Calculated properties

At the r²SCAN + Boltzmann transport with a constant mean free path level, BaAlGe (P-6m2) (r2SCAN structure) (remark: not checked against measurements; the lattice has imaginary phonons at 295 K in one or more functionals) shows a transverse ordinary magnetoresistance Δρ/ρ_0 (three-axis mean, B × mean free path = 100 T·nm) of 0.50 %, a transverse ordinary magnetoresistance Δρ/ρ_0 (three-axis mean, B × mean free path = 1000 T·nm) of 28 %, an ordinary (orbital) longitudinal magnetoresistance averaged over three axes at a field–mean-free-path product of 100 T nm of 0.25 % and an ordinary (orbital) longitudinal magnetoresistance averaged over three axes at a field–mean-free-path product of 1000 T nm of 12 %. According to r²SCAN with spin–orbit coupling + Boltzmann transport with a constant mean free path, Zn5Sr (Pnma, orthorhombic) (r2SCAN-optimized geometry with lattice parameters b < c < a) (remark: not checked against measurements) has a transverse ordinary magnetoresistance Δρ/ρ_0 (three-axis mean, B × mean free path = 100 T·nm) of 6.9 %, a transverse ordinary magnetoresistance Δρ/ρ_0 (three-axis mean, B × mean free path = 1000 T·nm) of 120 %, an ordinary (orbital) longitudinal magnetoresistance averaged over three axes at a field–mean-free-path product of 100 T nm of 2.9 % and an ordinary (orbital) longitudinal magnetoresistance averaged over three axes at a field–mean-free-path product of 1000 T nm of 30 %. According to LAK + Boltzmann transport with a constant mean free path, Mo3S4 (R-3) (r2SCAN structure) (remark: not checked against measurements) has a transverse ordinary magnetoresistance Δρ/ρ_0 (three-axis mean, B × mean free path = 100 T·nm) of 2.1 %, a transverse ordinary magnetoresistance Δρ/ρ_0 (three-axis mean, B × mean free path = 1000 T·nm) of 57 %, an ordinary (orbital) longitudinal magnetoresistance averaged over three axes at a field–mean-free-path product of 100 T nm of 1.0 % and an ordinary (orbital) longitudinal magnetoresistance averaged over three axes at a field–mean-free-path product of 1000 T nm of 25 %. According to HSE06 + Boltzmann transport with a constant mean free path, nickel monoboride (Cmcm, orthorhombic) (r2SCAN-relaxed structure, a < c < b) (remark: not checked against measurements) has a transverse ordinary magnetoresistance Δρ/ρ_0 (three-axis mean, B × mean free path = 100 T·nm) of 0.66 %, a transverse ordinary magnetoresistance Δρ/ρ_0 (three-axis mean, B × mean free path = 1000 T·nm) of 20 %, an ordinary (orbital) longitudinal magnetoresistance averaged over three axes at a field–mean-free-path product of 100 T nm of 0.59 % and an ordinary (orbital) longitudinal magnetoresistance averaged over three axes at a field–mean-free-path product of 1000 T nm of 13 %. At the LAK + Boltzmann transport with a constant mean free path level, breithauptite (NiSb) (P63/mmc) (r2SCAN structure) (remark: not checked against measurements) shows a transverse ordinary magnetoresistance Δρ/ρ_0 (three-axis mean, B × mean free path = 100 T·nm) of 0.75 %, a transverse ordinary magnetoresistance Δρ/ρ_0 (three-axis mean, B × mean free path = 1000 T·nm) of 24 %, an ordinary (orbital) longitudinal magnetoresistance averaged over three axes at a field–mean-free-path product of 100 T nm of 0.50 % and an ordinary (orbital) longitudinal magnetoresistance averaged over three axes at a field–mean-free-path product of 1000 T nm of 9.8 %. At the LAK + Boltzmann transport with a constant mean free path level, Tl2Li5 (R-3m, rhombohedral) (structure optimized with r2SCAN) (remark: not checked against measurements) shows a transverse ordinary magnetoresistance Δρ/ρ_0 (three-axis mean, B × mean free path = 100 T·nm) of 1.3 %, a transverse ordinary magnetoresistance Δρ/ρ_0 (three-axis mean, B × mean free path = 1000 T·nm) of 39 %, an ordinary (orbital) longitudinal magnetoresistance averaged over three axes at a field–mean-free-path product of 100 T nm of 0.52 % and an ordinary (orbital) longitudinal magnetoresistance averaged over three axes at a field–mean-free-path product of 1000 T nm of 16 %. At the HSE06 + Boltzmann transport with a constant mean free path level, Hg2Rb (Imma, orthorhombic) (r2SCAN-optimized geometry with lattice parameters a < b < c) (remark: not checked against measurements) shows a transverse ordinary magnetoresistance Δρ/ρ_0 (three-axis mean, B × mean free path = 100 T·nm) of 2.1 %, a transverse ordinary magnetoresistance Δρ/ρ_0 (three-axis mean, B × mean free path = 1000 T·nm) of 52 %, an ordinary (orbital) longitudinal magnetoresistance averaged over three axes at a field–mean-free-path product of 100 T nm of 1.9 % and an ordinary (orbital) longitudinal magnetoresistance averaged over three axes at a field–mean-free-path product of 1000 T nm of 32 %. At the LAK + Boltzmann transport with a constant mean free path level, ZrKS2 (R-3m, rhombohedral) (structure optimized with r2SCAN) (remark: not checked against measurements; the lattice has imaginary phonons at 295 K in one or more functionals) shows a transverse ordinary magnetoresistance Δρ/ρ_0 (three-axis mean, B × mean free path = 100 T·nm) of 0.28 %, a transverse ordinary magnetoresistance Δρ/ρ_0 (three-axis mean, B × mean free path = 1000 T·nm) of 19 %, an ordinary (orbital) longitudinal magnetoresistance averaged over three axes at a field–mean-free-path product of 100 T nm of 0.088 % and an ordinary (orbital) longitudinal magnetoresistance averaged over three axes at a field–mean-free-path product of 1000 T nm of 6.4 %.